{"compound": "wurtzite CoO(0001) with 5.7 bridging OH per nm² (a model of cobalt's native oxide) versus amorphous SiO2 with 4.1 OH per nm²", "system": "initial uptake of HfCl4 after the inhibitor aniline (100 Pa; a layer with a one-molecule gap in each cell wherever it stays), precursor pressure of 10 Pa", "method": "transition-state theory on HSE06-D3(BJ)//r2SCAN+rVV10 (no better than guessing on published processes)", "remark": "r2SCAN+rVV10 missed its lab check on sticking probabilities; first steps on ideal surfaces, not a film's selectivity; one patch of a glass that a learned potential made; the slab has a lower form; this approach missed its lab check on selectivity; uptake on oxidised Co may be too high", "decimal log of the ratio of uptake rates on oxidized Co and on SiO2 at 150 °C": 0.0, "decimal log of the ratio of uptake rates on oxidized Co and on SiO2 at 250 °C": 0.0, "decimal log of the ratio of uptake rates on oxidized Co and on SiO2 at 350 °C": 0.0}